First-principles data

| crystal | space group | case | functional | remark | defect concentration giving ΔκL/κL,0 = −10% at 300 K [per cm³] | defect concentration giving ΔκL/κL,0 = −50% at 300 K [per cm³] |
|---|---|---|---|---|---|---|
| zinc-blende GaAs | F-43m | Ta on Ga's site, charge +2, no free-carrier scattering | PBEsol (partly with r2SCAN force constants) + T-matrix and Boltzmann transport | the same calculation in r2SCAN missed its lab check on dopants that give free carriers; the defect's scattering is probably a little low; from a small supercell, whose images affect the defect strongly | 5e+18 | 8.7e+19 |
| c-boron phosphide | - | La on the B site, charge +1, 1 unpaired electron, La relaxed off the site, no free-carrier scattering | r2SCAN + T-matrix and Boltzmann transport | this method missed its lab check on dopants that give free carriers; leaves out scattering by the defect's spin or reorientation; rough, as its electronic state depends on the k-points; rough, as an atom is too loosely held to be harmonic | 1.2e+18 | 1.7e+19 |
| ZnSe (zinc selenide) | - | selenium vacancies, charge +2, no free-carrier scattering | r2SCAN + T-matrix and Boltzmann transport | this method missed its lab check on dopants that give free carriers; the defect's scattering is probably a little low; a lower structure may have been missed; this charge state may not be the stable one | 8.1e+18 | 1.1e+20 |
| rutile tin dioxide | P4₂/mnm, #136 | S on the O site, neutral, averaged over directions | PBEsol (partly with r2SCAN force constants) + T-matrix and Boltzmann transport | the same calculation in r2SCAN missed its lab check | 3.3e+19 | 5.2e+20 |